H/Si(110) at a coverage of one H on every top-layer Si atom, etch step (*Si)(*SiH)2SiH + HCl(g) → (*SiH)2SiHCl + *SiH (HCl breaking the Si-Si back bond), 1.25 nm² surface cell
functional: transition-state theory on HSE06-D3(BJ)//r2SCAN+rVV10
remark: r2SCAN+rVV10 missed its lab check on barriers
log10 of the rate of crossing the barrier in s⁻¹ (from the gas at 1 Torr, per free site, 25 °C): -31.9
log10 of the rate of crossing the barrier in s⁻¹ (from the gas at 1 Torr, per free site, 250 °C): -16.9
log10 of the rate of crossing the barrier in s⁻¹ (from the gas at 1 Torr, per free site, 600 °C): -8.7
log10 of the rate constant of crossing the barrier in s⁻¹ (from the adsorbed state, 25 °C): -25.7
log10 of the rate constant of crossing the barrier in s⁻¹ (from the adsorbed state, 250 °C): -9.8

α-cristobalite SiO2(101) with 4.9 single Si-OH groups per nm², reaction O-SiH3* + N2H4 → O-SiH2(NHNH2)* + H2 (co-reactant's ligand exchange; following O-H* + SiH3(NiPr2) → O-SiH3* + HNiPr2; the grafted Si is bonded to one O of the surface), 1.63 nm² surface cell
functional: transition-state theory on r2SCAN+rVV10
remark: this method missed its lab check on barriers; a higher saddle may lie on the way
log10 of the rate of crossing the barrier in s⁻¹ (from the gas at 1 Torr, per free site, 200 °C): -3.7
log10 of the rate of crossing the barrier in s⁻¹ (from the gas at 1 Torr, per free site, 300 °C): -3.1
log10 of the rate of crossing the barrier in s⁻¹ (from the gas at 1 Torr, per free site, 400 °C): -2.6
log10 of the rate constant of crossing the barrier in s⁻¹ (from the adsorbed state, 100 °C): -4.9
log10 of the rate constant of crossing the barrier in s⁻¹ (from the adsorbed state, 200 °C): -1.4
log10 of the rate constant of crossing the barrier in s⁻¹ (from the adsorbed state, 300 °C): 0.9

H-passivated Si(001)-2×1, reaction SnCl2(g) + H* → SnHCl2* (insertion in a surface bond) at a surface Ge atom next to Ge, 2.36 nm² supercell
functional: transition-state theory on HSE06-D3(BJ)//r2SCAN+rVV10 with a ωB97M-V cluster correction
remark: not checked against measurements
log10 of the rate of crossing the barrier in s⁻¹ (from the gas at 1 Torr, per free site, 400 °C): -5.3
log10 of the rate of crossing the barrier in s⁻¹ (from the gas at 1 Torr, per free site, 600 °C): -3.6
log10 of the rate of crossing the barrier in s⁻¹ (from the gas at 1 Torr, per free site, 800 °C): -2.6
log10 of the rate of crossing the barrier in s⁻¹ (from the gas at 1 Torr, per free site, 1000 °C): -1.8
log10 of the rate constant of crossing the barrier in s⁻¹ (from the adsorbed state, 400 °C): 1.6
log10 of the rate constant of crossing the barrier in s⁻¹ (from the adsorbed state, 600 °C): 4.2